{"compound": "Pt", "space_group": "Fm-3m", "system": "Mn on Pt's site at the 1/2⟨110⟩ 60° dislocation, Burgers vector 1/2⟨110⟩, line along ⟨110⟩, glide plane (111), one defect per 8.3 Å of line", "method": "RPBE on PBEsol geometries", "remark": "the same calculation in r2SCAN missed its lab check in other metals; only the best place tried, as it's hardly bound or is repelled", "binding energy to the dislocation (positive if they attract) [eV]": 0.01}
{"compound": "missing Si atom near the Al₂O₃/4H-SiC(0001) interface", "system": "depth 3.3 Å in 4H-SiC from interface 1, Si-face (0001) 4H-SiC/Al₂O₃, 4-fold C-coordinated site", "method": "r2SCAN meta-GGA", "remark": "one site in one model; a metastable level in HSE06; the defect moves or rebonds away from this site; the same calculation in HSE06 missed its lab check", "transition level above valence band of 4H-SiC (+1/0) [eV]": 1.71, "transition level above valence band of 4H-SiC (0/-1) [eV]": 1.21}
{"compound": "transfer of one chlorine atom from Si₂Cl₆* to the surface, leaving SiCl₂SiCl₃*, on CoSi(100) (Co/Si-terminated, 3.4 preadsorbed PF₃/nm²)", "system": "slab cell with a surface area of 1.17 nm²", "method": "RPBE//rev-vdW-DF2", "remark": "the reactant is unbound in this method, so this means little", "activation barrier from the adsorbed reactant [eV]": 0.16}
{"compound": "hydroxylated ZrO₂(1̄11) (monoclinic) bearing 2.3 terminal OH/nm², 2.3 bridging OH/nm² and 2.3 H₂O/nm²", "system": "etch step HCl(g) → Cl (on 1 Zr) + H (on 1 O) (HCl splitting its H-Cl bond, starting over Zr and O), A_cell = 1.33 nm²", "method": "HSE06-D3(BJ)//r2SCAN+rVV10", "remark": "not checked against measurements", "adsorption energy before reaction (negative if bound) [eV]": -0.40, "reaction energy (from the separated reactants to the product) [eV]": -1.68, "energy of the same dissociation (from the separated reactants to its lowest product found, which may be bonded otherwise than in the equation) [eV]": -1.74}
{"compound": "reaction Mo(CH2CHCH2)Cp(CO)2* → Mo(cyclo[CCHCHCHCH])(CH2CHCH2)(CO)2* + H* on Mo(321) precovered with 1.8 CH2CHCH2 per nm²", "system": "slab cell with a surface area of 1.67 nm²", "method": "harmonic transition-state theory on r2SCAN+rVV10//rev-vdW-DF2", "remark": "the same calculation in rev-vdW-DF2 missed its lab check on clean surfaces' barriers; the layer rearranges into a higher form than its reference, and a lower one may exist; the search may have missed a lower arrangement of the layer; may be too fast, as any rise to the separated fragments isn't counted", "log10 of the reaction probability per collision from the gas (300 °C, if the layer doesn't block it)": 0.0}
{"compound": "zinc at the coincidence-lattice interface of molybdenum (110) with the oxygen-terminated (0001) face of α-quartz SiO₂", "system": "substitution at the most compressed Mo site, coverage one solute per 1.19 nm², 17 and 6 surface cells matched, relative rotation 4.7°, SiO₂ strained -0.9% and -4.3%", "method": "r2SCAN meta-GGA", "remark": "not checked against measurements; an idealized interface, with no sites tried inside the SiO2; the partner has distorted", "segregation energy from a substitutional site in bulk Mo (negative if bound) [eV]": -0.35}
{"compound": "MeOH adsorbed on bare amorphous HfO2", "system": "coverage 0.84 per nm², reacted: split into CH3O (on Hf) and H (on O), 1 O-H bond opened", "method": "RPBE-D3//r2SCAN+rVV10", "remark": "not checked against measurements; one small patch, and a learned potential made the glass; other products may be lower", "reactive adsorption energy from the gas (negative if exothermic) [eV]": -1.88}
{"compound": "indium zinc oxide (amorphous, 1 In per 5 Zn)", "system": "O atom (bonded to 1 In and 3 Zn; 3.60 Å from the defect) at interstitial H (charge +1; as a hydroxyl; nearest metals Zn at 2.2 Å, Zn at 2.4 Å, Zn at 2.4 Å, Zn at 2.7 Å and In at 2.7 Å)", "method": "LAK on r2SCAN geometries", "remark": "such values missed their lab check; a learned potential made the glass; includes a lasting rearrangement of the glass; the sign means little, as η is near 1", "quadrupole coupling C_Q of ¹⁷O [MHz]": 2.19}
{"compound": "H₂PO₄⁻-induced splitting of the Ti–N bond in the oxidized titanium nitride surface model Ti(OH)₃-NHTi(OH)₃ under aqueous conditions", "system": "1 M etchant, 3 extra explicit solvent waters, competing path to the lowest found, bond from metal to incoming group forms first", "method": "ωB97M-V/C-PCM//B3LYP-D4", "remark": "this method missed its lab check; the metal has fewer neighbors than in many solids, so may react far more easily than its film; the metal may hold too few waters; ωB97M-V's barriers on metals are below measured ones; forms with a further bridge, which can be much lower, were left out", "Gibbs energy barrier at 25 °C (largest rise from the reactants or any minimum reached first) [kJ/mol]": 48.3}
{"compound": "zinc-blende GaAs", "space_group": "F-43m", "system": "B on Ga's site next to interstitial H, charge 0, spin 1/2, about C3v symmetry, nucleus: Ga with 4 As at 2.45 to 2.46 Å, 10.49 Å from the atom with the most spin, mean of 3 alike", "method": "HSE06 hybrid DFT", "net spin on the atom (in its Voronoi cell) [electrons]": 0.002, "net p spin on the atom (in its PAW sphere) [electrons]": 0.001}
{"compound": "dissociative ionization channel MoCl₅(thf) + e⁻ → MoCl₄(thf)⁺ + Cl + 2 e⁻ in the gas phase", "system": "thf: tetrahydrofuran", "method": "PBE0-D3(BJ)//ωB97X-D3(BJ)", "remark": "not checked against measurements", "thermochemical threshold energy at 0 K [eV]": 9.78}
{"compound": "amorphous In-Ga-Zn oxide (In:Ga:Zn = 3:2:1)", "system": "In atom (bonded to 6 O; 2.80 Å from the defect) at interstitial H (charge +1; as a hydroxyl; nearest metals Ga at 2.5 Å, In at 2.6 Å, In at 2.7 Å, In at 2.8 Å and In at 2.8 Å)", "method": "HSE06 on r2SCAN geometries", "remark": "such values missed their lab check, which had only other elements; a learned potential made the glass", "quadrupole coupling C_Q of ¹¹⁵In [MHz]": 180}
{"compound": "gaseous CF3CH2CHF2", "system": "name: 1,1,1,3,3-pentafluoropropane", "method": "binary-encounter-Bethe (BEB) theory on G0W0 levels//ωB97X-D3(BJ)", "remark": "not checked against measurements", "total electron-impact ionization cross section at 200 eV [Å²]": 10.4, "total electron-impact ionization cross section at 500 eV [Å²]": 6.82, "total electron-impact ionization cross section at 1000 eV [Å²]": 4.33}
{"compound": "bare, unpassivated (101) surface of the anatase polymorph of TiO₂", "system": "surface Ti atom (bonded to 5 O, and to Cl of the adsorbate; 0.8 Å below the adsorbate-free surface's top heavy atom; one of 3 alike) beside intact adsorbed ZrCl4, adsorption density 0.86 nm⁻²", "method": "r2SCAN ΔSCF on r2SCAN+rVV10 geometries", "remark": "its lab check passed, but had no case like this; less sure, as electrons probably drifted into a level that the hole pulls down; less sure for a transition metal in a compound", "core-level Ti 2p3/2 binding-energy shift (relative to the substrate's own line) [eV]": -0.01, "final-state (screening) part of the Ti 2p3/2 shift (relative to the substrate's own line) [eV]": -0.01}
{"compound": "InGaZnO₄ (amorphous, low density, 5.24 g/cm³)", "system": "O atom (bonded to 2 In and 2 Zn; 3.36 Å from the defect) at an O vacancy with one H 3.7 Å away (charge -1; as H on metal; the missing O was bonded to 1 In and 2 Zn; the metals nearest to the vacant site are In at 1.7 Å, Zn at 1.8 Å, Zn at 1.9 Å, Zn at 2.5 Å and Zn at 3.2 Å)", "method": "r2SCAN meta-GGA", "remark": "such values missed their lab check; a learned potential made the glass; metals trap two of the electrons, and in HSE06 such forms are almost never as stable as charge +1", "quadrupole coupling C_Q of ¹⁷O [MHz]": 1.90, "field-gradient asymmetry η": 0.76}
{"compound": "α-quartz SiO₂", "system": "Cuᵢ-Hf_{Si} pair, q = 0, S = 1/2, approximately C1 symmetry", "method": "HSE06 hybrid DFT", "remark": "this charge is never the stable one", "net spin on all the Cu atoms [electrons]": 0.44, "net spin on all the Hf atoms [electrons]": 0.19, "net spin on all the O atoms [electrons]": 0.35, "net spin on all the Si atoms [electrons]": 0.01}